We ran r2SCAN+rVV10 on the band of the symmetric C-H stretch of CH3 bonded to C (2 modes per cell) at the reacting site after the step O-AlMe(OiPr)* + H2O → O-Al(OH)(OiPr)* + CH4 (earlier: AlMe2(OiPr) monomer binds at O-H and loses Me as CH4) on amorphous InGaZnO4 with 6.9 OH/nm² (cell area 1.2 nm²) (remark: not checked against measurements; one small patch, and a learned potential made the glass; the product may have lower forms) and found that its IR intensity per cell with the field normal to the surface is 6.7 km/mol.

When the band of the Si-O stretch of O bonded to Hf and Si (mixed with the Hf-O stretch of O bonded to Hf and Si; one mode per cell) at the reacting site before the step Hf-O-H* + ZnEt2 → Hf-O-ZnEt* + C2H6 (earlier: HfCl4 binds at O-H and loses Cl as HCl, then H2O replaces the grafted group's Cl with OH, releasing HCl (three times)) on Q³ α-cristobalite SiO2(101) surface (4.9 SiOH nm⁻²) (cell area 1.6 nm²) is calculated with PBEsol (remark: not checked against measurements; rough, from few k-points), the total in-plane IR intensity per cell (both components added) is 31 km/mol.

We ran r2SCAN+rVV10 on the band of the C-C stretch of CH3 bonded to C (mixed with the rock of CH3 bonded to C; the highest in wavenumber of 3 such; 3 modes per cell) at the reacting site after the step Hf(NEtMe)4 → Hf(NEtMe)3* + NEtMe* on bare p(2x2) Si(100) slab with buckled Si–Si dimers (cell area 1.2 nm²) (remark: not checked against measurements; the product may have lower forms) and found that its IR intensity per cell with the field normal to the surface is 7.4 km/mol.

When the band of the Al-C stretch of CH3 bonded to Al (one mode per cell) at the reacting site after the step AlMe3 → AlMe2* + Me* on pristine Mo(110) (cell area 1.1 nm²) is calculated with PBEsol (remark: not checked against measurements; the product may have lower forms), the IR intensity per cell with the field normal to the surface is 11 km/mol.

When the band of the antisymmetric C-H stretch of CH3 bonded to Al (4 modes per cell) at the reacting site after the step O-SiMe3* + AlMe3 → O-AlMe2* + SiMe4 (earlier: SiMe3(NMe2) binds at O-H and loses NMe2 as HNMe2) on hydroxylated α-Al2O3(0001) slab bearing 15.3 bridging OH per square nanometer of surface (cell area 1.4 nm²) is calculated with rev-vdW-DF2 (remark: not checked against measurements; the product may have lower forms), the IR intensity per cell with the field normal to the surface is 30 km/mol.

We ran PBEsol on the band of the N-H stretch of hydrogen-bonded NH2 bonded to Hf and Si (the lower in wavenumber of 2 such; one mode per cell) at the reacting site after the step N-HfCl3* + NH3 → N-HfCl2(NH2)* + HCl (earlier: HfCl4 binds at N-H and loses Cl as HCl) on β-Si3N4(0001) covered with NH2 (6.0 nm⁻²) and NH (6.0 nm⁻²) (cell area 1.5 nm²) (remark: not checked against measurements; the product may have lower forms) and found that its IR intensity per cell with the field normal to the surface is 25 km/mol.

When the band of the bend of OH bonded to two Hf (the 4th highest in wavenumber of 4 such; one mode per cell) at the reacting site after the step O-H* + MoO2Cl2 → O-MoO2Cl* + HCl on amorphous HfO2 with 6.7 OH/nm² (cell area 1.2 nm²) is calculated with r2SCAN+rVV10 (remark: not checked against measurements; one small patch, and a learned potential made the glass; the product may have lower forms), the IR intensity per cell with the field normal to the surface is 4.5 km/mol.